Simulation summary

CoNi4 (I4/m), (110) surface, 11.6 Å film / DFT-LDA / WF: 4.83 eV
V-Cr compound V₃Cr₄ (R3m, rhombohedral), (112̄0) surface, film 4.0 angstroms in thickness / HSE06 hybrid DFT / WF: 4.64 eV
Ca, (0001) thin film, thickness of about 13 Å, with substitution of the outermost Ca by La / WC / WF: 3.01 eV
scandium nickel germanide (ScNi₂Ge₂) (I4/mmm, tetragonal), (100) surface, film 5.8 angstroms in thickness / HSE06 hybrid DFT / WF: 4.30 eV
Pt-Ag compound Pt₃Ag₇, (110) thin film, around 9 Å thick, {111} surface in the parent cubic setting / DFT-LDA / WF: 5.20 eV
magnesium platinum gallium germanide (Mg₄Pt₂GaGe) (P6̄m2, hexagonal), (112̄0) surface, film 10.9 angstroms in thickness / rMS-RPBEl / WF: 4.11 eV
TiMoSe4 (Cm), sheet, 2 layers / HSE06+D3(BJ) / WF: 5.94 eV
fluorite PaO₂, (110) surface, film 9.5 angstroms in thickness / HSE06 hybrid DFT / WF: 2.36 eV
barium zirconium phosphide (BaZrP₂) (R3̄m, rhombohedral), (112̄0) surface, film 9.8 angstroms in thickness / optB86b-vdW / WF: 3.53 eV
hafnium titanium niobium silicide (HfTiNbSi₆) (Imm2, orthorhombic), (110) surface, film 9.1 angstroms in thickness / HSE06 hybrid DFT / WF: 3.87 eV
dhcp FeH (P6₃/mmc, hexagonal), (112̄0) surface, film 5.2 angstroms in thickness / r2SCAN meta-GGA / WF: 3.77 eV
Pd-Ni-Zn compound Pd₃NiZn₂ (Cmmm, orthorhombic), (010) surface, film 19.0 angstroms in thickness / r2SCAN meta-GGA (remark: doubtful) / WF: 4.62 eV